Calculated properties

Within rev-vdW-DF2, MoZrCrRu (P4mm) (remark: doubtful: it includes the strain energy of another functional's geometry) is found to have a ΔHf of -0.1 eV atom⁻¹.
Within r2SCAN, Z-phase TaCrN (+1.5% biaxial strain in the (001) plane, other dimensions held) (remark: without LO-TO splitting) is found to have an ω_max(Γ) of 572 1/cm.